Simulation summary

β-Ga2O3 in C2/m, interstitial Co by DD-RSH-CAM (remark: further charges may be stable) → triple donor level (3+/2+) above E_v 2.20 eV, triple donor level (3+/2+) below E_c 3.53 eV, double donor level (2+/+) above E_v 5.18 eV, double donor level (2+/+) below E_c 0.55 eV
chromium sulfide chloride (CrSCl) in Pmmn by r2SCAN+rVV10 → net magnetic moment of the monolayer 3 μB per formula unit, monolayer thickness between outermost atomic centers 5.32 Å, relaxation strain of the exfoliated layer -0.3 %, centre-to-centre layer separation in the crystal 7.31 Å, shortest interlayer contact distance d_min 3.57 Å
Na3As-type rubidium antimonide, antimony vacancy (VSb) by DD-RSH-CAM (remark: further charges may be stable) → double donor level (2+/+) above E_v 0.36 eV, double donor level (2+/+) below E_c 0.66 eV, donor level (+/0) above E_v 0.99 eV, donor level (+/0) below E_c 0.02 eV
CaFe0.75V0.25O3 in Pnma, random substitutional alloy by r2SCAN+U → average magnitude of the local Fe spin moment (atomic spheres) 3.61 Bohr magnetons, average magnitude of the local V spin moment (atomic spheres) 0.08 Bohr magnetons, average magnitude of the local O spin moment (atomic spheres) 0.08 Bohr magnetons
YRu2RhB2 in Cmmm, (010) facet, YRh termination above B and, on the other side, B termination above 2 Ru by r2SCAN → mean surface energy γ 2.21 J m-2, isotropic part of the mean tensile surface stress 0.7 N/m
K2SnS6O21 in P-3, oxygen vacancy (VO), at (x, y, z) = (0.18, 0.75, 0.47), Wyckoff 6g by r2SCAN with HSE06 band edges (remark: further charges may be stable) → N_unpaired (q = +1) 1, N_unpaired (q = 0) 0.00
α-gallium(III) nitride, sulfur–oxygen complex (SN–ON) by r2SCAN → transition level (2+/0) above E_v 2.52 eV
FeAl2F9 in P-3m1, (10-10) facet, a half-occupied layer of F termination above AlF, 2 F and FeF, from the bulk band edges by r2SCAN+U → valence band maximum below the vacuum level 11.4 eV
Mg4Rh7P6 in Im-3m, (100) facet, P termination above Rh5P4 by r2SCAN → work function φ 5.1 eV
ordered MgSe0.8S0.2 in Immm, magnesium self-interstitial (Mg_i), growth conditions most conducive to defect formation by r2SCAN with HSE06 band edges (remark: further charges may be stable) → defect formation energy at the valence band maximum (q = +2) -1.28 eV
RuP3 in P-1 by r2SCAN with HSE06 band edges → p-type doping limit above the VBM -0.32 eV, n-type doping limit below the CBM -0.67 eV
potassium barium phosphate (KBaPO4) in Pnma, (100) facet, Ba termination above O by r2SCAN → surface energy 0.7 J m-2
CdSb2 in Pna21, (100) surface, ending in CdSb over 2 Sb by r2SCAN+rVV10 → displacement of surface antimony atoms away from the middle of the slab 0.24 Å, displacement of surface cadmium atoms away from the middle of the slab -0.53 Å
LiSmGe in P-62m, (0001) facet, Li3Ge2 termination above Sm3Ge by r2SCAN → work function φ 3.7 eV
4H-silicon carbide, Ar_i migration, net charge 0 by HSE06 (remark: At the highest saddle the closed shell isn't the lowest electronic state; r2SCAN's value in the smaller cell, where this and the later corrections are taken, differs from the larger cell's by 0.28 eV; this method missed its lab check) → migration energy barrier E_m within the (0 0 1) plane 2.08 eV
Y3Au3Bi4 in I-43d, antisite gold on the yttrium sublattice (AuY) by DD-RSH-CAM (remark: further charges may be stable) → acceptor level (0/-) above E_v 0.00 eV, acceptor level (0/-) below E_c 0.60 eV, double acceptor level (-/2-) above E_v 0.03 eV, double acceptor level (-/2-) below E_c 0.57 eV
ordered Ba1.5Ca0.5Sn in Ibam, (110) facet, Sn termination above Ba by r2SCAN → mean surface energy γ 0.54 J m-2, isotropic part of the mean tensile surface stress 0.1 N/m
YSc5N6 in C2/m, nitrogen-site sulfur (SN), site multiplicity 4, Wyckoff letter i, coordinates 0.26, 0, 0.74 by r2SCAN with HSE06 band edges (remark: further charges may be stable) → donor level (+/0) above E_v 0.95 eV, donor level (+/0) below E_c 0.00 eV
Chevrel-phase SrMo6S8 by r2SCAN → magnetic moment 0.1 μ_B/atom
Ni0.746Cu0.254 in Fm-3m, random alloy by r2SCAN → heat of mixing 38.9 meV atom⁻¹, mixing enthalpy interaction parameter 0.205 eV per shared site, spin magnetisation per atom 0.48 μ_B/atom, density 9.28 g/cc, excess volume relative to Vegard's law -0.2 %
C3H9F6N3O2V2 in P2221, (110) facet, HF termination above HF and H2F by r2SCAN+U+rVV10 → displacement of surface hydrogen atoms away from the middle of the slab 0.25 Å, displacement of surface fluorine atoms away from the middle of the slab -0.20 Å
MnInO3 in P63/mmc, (10-11) surface, ending in half a plane of In over 2 O, from the bulk band edges by r2SCAN+U → valence band maximum below the vacuum level 4.7 eV
strontium magnesium fluoride (SrMgF4) in Cmc21, strontium-site samarium (SmSr) by HSE06 (remark: further charges may be stable; 4f levels left out) → donor level (+/0) above E_v 8.45 eV, donor level (+/0) below E_c 0.68 eV
ErMoB4 in Pbam, (010) facet, B termination above B and Er, from the bulk band edges by r2SCAN (remark: 4f levels left out) → EA 4.2 eV